DFT results

- tetragonal Nb2FeB2 (No. 127), Ru_{Fe}, 1 in 6: DFT-r2SCAN energy of substitution -0.33 eV
- monoclinic ScHfTe4 (No. 10), Ti_{Hf}, 1 in 4: rVV10 energy of substitution 0.44 eV
- tetragonal Mg2CdHgSe4 (No. 121), Bi_{Se}, 1 in 16: PET-OMat-S (machine-learned potential) energy of substitution 2.59 eV
- hexagonal Ti5Ge3 (No. 193), Nb_{Ti} (8-fold site), 1 in 20: DFT-r2SCAN energy of substitution 0.34 eV
- orthorhombic AgCNS (No. 58), Sn_{S}, 1 in 8: DFT (LDA) (remark: doubtful: it includes the strain energy of another functional's geometry) energy of substitution 2.12 eV
- Mg3CdSn2O8 (C2/m), Al substituting for Sn, 1 in 4: DFT-r2SCAN energy of substitution -1.73 eV
- trigonal CdSb2 (No. 164), Pb_{Sb}, 1 in 18: PET-MAD-S 1.6 (machine-learned potential) energy of substitution -0.07 eV
- cubic Rb3RhH6 (No. 225), Ba_{Rb} (6-fold site), 1 in 12: WC (remark: doubtful: it includes the strain energy of another functional's geometry) energy of substitution 0.88 eV